## boron phosphide (110) (F-43m) with a scandium(III) selenide (001) (Fddd) overlayer
r²SCAN+rVV10 results
work of separation: 0.38 J/m²
shortest distance across: 2.13 Å
interface dipole: -0.69 eV

## a-Hf0.9Zn0.1O1.16N0.5/4H-SiC gate stack
DFT-r2SCAN results
remark: a learned potential made the glass
insulator density: 9.276 g/cm³
insulator's optical permittivity: 5.046

## I4/mcm Co2B(110) on Fm-3m GeTe(111)
r²SCAN+rVV10 results
remark: this method failed a lab check: work of separation
work of separation: 2.50 J/m²

## AlAs0.875Sb0.125/GaAs on GaAs(001)
HSE06 with spin–orbit coupling results
electron barrier from the first layer into the second: -0.031 eV
hole barrier from the first layer into the second: -0.289 eV
computed first layer's gap: 1.624 eV
computed second layer's gap: 1.304 eV

## silicon nitride (10-10) (P63/m) with a lanthanum ferrite (001) (Pnma) overlayer
r²SCAN+rVV10 results
work of separation: 2.69 J/m²
shortest distance across: 1.65 Å
interface dipole: -2.54 eV

## boron nitride (0001) (P63/mmc)/NaMgAs(001) (P4/nmm) stack
r²SCAN+rVV10 with HSE06 band edges results
valence offset (film less substrate): -3.70 eV
conduction offset (film less substrate): 0.06 eV

## a-Si0.8Sr0.2O1.31N0.33/gallium nitride gate stack
r²SCAN with hybrid band edges results
remark: a learned potential made the glass; this method failed a lab check: barrier for electrons
electron barrier: 2.956 eV

## TiPtSn(110) (F-43m)/tellurium(10-10) (P3121) stack
r²SCAN+rVV10 with HSE06 band edges results
valence offset (film less substrate): -0.31 eV
conduction offset (film less substrate): 0.49 eV

## GaP/Al0.6875Ga0.3125P on GaP(001)
HSE06 with spin–orbit coupling results
electron barrier from the first layer into the second: -0.418 eV
hole barrier from the first layer into the second: 0.402 eV
computed first layer's gap: 2.218 eV
computed second layer's gap: 2.203 eV

## divanadium carbide/α-Ga2O3(0001) Schottky junction
DFT-r2SCAN results
interface energy: 0.04 J/m²

## P-4m2 AlGaAs2(112) [zincblende (110)] on I-42d MgGeAs2(110)
r²SCAN+rVV10 with HSE06 band edges results
remark: not checked against measurements
valence offset (film less substrate): 0.06 eV
conduction offset (film less substrate): 0.30 eV

## bismuth disulfide (110) (C2/m) with a molybdenum disulfide (0001) (P63/mmc) overlayer
r²SCAN+rVV10 results
work of separation: 0.32 J/m²
shortest distance across: 3.22 Å
interface dipole: 0.07 eV

## HfW2/F-terminated diamond(100) Schottky junction
DFT-r2SCAN results
interface energy: -1.29 J/m²

## SiC2N4(110) (Pn-3m) with a hafnium triselenide (001) (P21/m) overlayer
r²SCAN+rVV10 results
work of separation: 0.05 J/m²
shortest distance across: 2.12 Å
interface dipole: 0.43 eV

## Pm-3m ScF3(110) on Pnma SnSe(100)
r²SCAN+rVV10 results
work of separation: 0.12 J/m²
shortest distance across: 2.98 Å
interface dipole: 0.31 eV

## Cmcm Ta3N5(110) on Fd-3m MgAl2O4(111)
r²SCAN+rVV10 with HSE06 band edges results
valence offset (film less substrate): 2.17 eV
conduction offset (film less substrate): -2.86 eV